Simulation summary

1. Hf$_2$ZrTiO$_8$ (Cm), [001] axis strained uniaxially by -1.5%: DFT-PBEsol distance from Ti to its farthest first-shell neighbor 2.028 Å, average strain perpendicular to the loading direction 0.556 %
2. SnSe (Fm-3m), on the lattice of CdSe: PET-OMat-S (machine-learned potential) Hill shear modulus 24.81 GPa, polycrystalline Young's modulus (Hill) 68.85 GPa, single-crystal elastic constant C11 243.3 GPa, single-crystal elastic constant C12 31.15 GPa, single-crystal elastic constant C44 3.22 GPa, ν (Hill average) 0.387 [experiment: unstrained SnSe (α, Pnma): shear modulus 16 GPa, Young's modulus 39 GPa, Poisson's ratio 0.22]